Computed values

[PBEsol] Ga2Y2Mg (P4/mbm), (100) facet, 7.3 Å thick film: surface energy per unit area = 1.46 J/m2
[HISS] Ga4BAs4Sb (R3m), (11-20) facet, 5.9 Å thick film (remark: doubtful: it includes the strain energy of another functional's geometry): surface energy per unit area = 0.54 J/m2
[r2SCAN] FeMn2C6N6 (P-31m): maximum local spin moment = 4.436 μB
[optB88-vdW] YMnPdSi2 (I-4m2), (100) surface, 8.0 Å film: vacuum work function = 4.07 eV
[HISS] RuRhCoAl (P3m1), (11-20) surface, 4.1 Å film: net magnetization = 1.12 μ_B/atom
[r2SCAN] CrMoNb2N4 (C2/m): lattice parameter a = 5.026 Å, lattice parameter b = 2.927 Å, length of lattice vector c = 11.07 Å
[HISS+SOC] BaNi2Si, (100) film, about 10 Å thick, with Ca for the outermost Ba: electronic density of states near the Fermi level (within about 0.2 eV) = 0.276 states/eV per atom
[LDA] Hg2U (P6/mmm), (11-20) facet, 7.6 Å thick film: net magnetization = 1.04 μ_B/atom